Task: estimate the ωB97X-D3(BJ) result for the reactant complex of the gas-phase oxidative addition Rh(acac) + N2H4 → Rh(acac)(NH2)2 (triplet; acac: acetylacetonate).
Answer: N-N distance (bond that the reaction breaks) 1.44 Å, N-N Mayer bond order (bond that the reaction breaks) 1.06, Rh-N distance (shorter bond that the reaction forms) 2.16 Å, Rh-N Mayer bond order (shorter bond that the reaction forms) 0.45, Rh-N distance (longer bond that the reaction forms) 2.97 Å and Rh-N Mayer bond order (longer bond that the reaction forms) 0.02

Q: What does ωB97X-D3(BJ) give for gaseous N2⁺ (doublet, cation of: nitrogen)?
A: The N-N distance is 1.104 Å.

Q: What does ωB97X-D3(BJ) give for the transition structure for Rh(NH₂)₂Cl(CO) formation from RhCl(CO) and N₂H₄ by gas-phase oxidative addition (reaction in the triplet state)?
A: The N-N distance (breaking bond) is 1.88 Å, the N-N Mayer bond order (breaking bond) is 0.63, the Rh-N distance (shorter forming bond) is 2.01 Å, the Rh-N Mayer bond order (shorter forming bond) is 0.58, the Rh-N distance (longer forming bond) is 2.06 Å and the Rh-N Mayer bond order (longer forming bond) is 0.64.

Q: What does ωB97X-D3(BJ) give for gaseous N2 (name: nitrogen)?
A: The N-N distance is 1.091 Å.